Calculated properties

HSE06 run on CsBaSb (P4/nmm) finished: conduction-band effective mass = 0.27 m_0
r2SCAN run on CaYAgSSe2 (Cmcm) finished: conduction-band effective mass = 0.72 m_0
GAM run on Ga7P3As4 (R3m) finished: conduction-band effective mass = 0.09 m_0
PBEsol run on KGeSb (P6_3mc) (remark: doubtful: the gap is so narrow that the bands may be inverted) finished: conduction-band effective mass = 0.07 m_0
r2SCAN run on AgInGeTe3S (P1) (remark: doubtful) finished: conduction-band effective mass = 0.63 m_0
AK13 run on In7P5As2 (R3m) finished: conduction-band effective mass = 0.11 m_0
r2SCAN+rVV10 run on PtSnTi2S8 (P3m1) finished: conduction-band effective mass = 0.93 m_0
PBEsol run on Be4SO3 (Amm2) finished: conduction-band effective mass = 0.50 m_0